Computed values

LDA run on wurtzite GaN doped with 16.7% La on the cation sites, (0001) film, -2% epitaxial strain, one Ga40La8N48 SQS supercell (remark: not checked against measurements) finished: electromechanical coupling kt² = 1.4 %
LDA run on rutile-type TiO2 with 2 substitutional Al on the Ti sublattice and 1 vacancy on the O sublattice per 16-formula-unit cell, most stable configuration found, (110)-oriented film, +2% in-plane biaxial strain, Cm symmetry (remark: not checked against measurements; the rutile cell can't hold a distortion that may lower it; for one orientation of the dopants) finished: strain energy relative to the stress-free cell = 37.2 meV per formula unit, mean in-plane stress (positive if tensile) = 9.2 GPa
rev-vdW-DF2//r2SCAN+rVV10 run on fluorinated anatase TiO2(101), with 10.3 F per nm², reaction Ti(acac)2* + F* + Hacac(g) → Ti(acac)3* + HF(g) at a top Ti atom (originally bonded to 4 O and 2 F), 1.16 nm² cell (remark: not checked against measurements; a state may be metastable; crowded by its periodic images) finished: reaction energy of the ligand's uptake = 0.80 eV
rev-vdW-DF2 run on substitutional Mo at the Co site 3.8 Å below the Si-terminated CoSi2(111) surface (remark: this method missed its lab check on pure metals; the thin clean slab is slightly more stable with its upper planes slid; a whole plane shifted sideways, so it may depend on the slab's size) finished: substitution energy (Mo taken from solid Mo, Co returned to ferromagnetic solid Co) = 2.30 eV
r2SCAN run on interstitial O at the (112)[1-10] symmetric tilt grain boundary in C11b MoSi2, solute coverage 2.44 atoms/nm² finished: shortest O-Si distance = 1.67 Å, Bader charge of the O solute = -1.73 e, expansion normal to the boundary, relative to the clean one = 0.17 Å
PBEsol run on elemental silver (Fm-3m, no. 225), off-center substitutional B at the Ag site (remark: not checked against measurements) finished: formation energy relative to that of B's most stable site = 0.90 eV
optB88-vdW//r2SCAN+rVV10 run on methylated a-SiO2 (SiOCH model) with 2.8 Si-CH3 and 1.4 OH per nm², reaction [C8H17O3P]H* + Ru(EtCp)2 → [C8H17O3P]Ru(EtCp)* + EtCpH (Ru(EtCp)2 = bis(ethylcyclopentadienyl)ruthenium) at a full inhibitor layer of octylphosphonic acid (bound by OctPO3H2 + OH* → PC8H18O3* + H2O; 0.7 per nm²), simulation cell cross-section 1.45 nm² (remark: not checked against measurements; one patch of a glass that a learned potential made; the separated products may be too high; the slab may have a lower form) finished: reaction energy (from the separated reactants to the separated products) = 1.70 eV
r2SCAN-D4//ωB97X-D3(BJ) run on gaseous NiF, name: nickel monofluoride (remark: not checked against measurements; a ground state's spin is unsure; an electronic state is unsure; not a one-electron transition, so may not be a spectrum's first strong band) finished: anion vertical detachment energy = 1.75 eV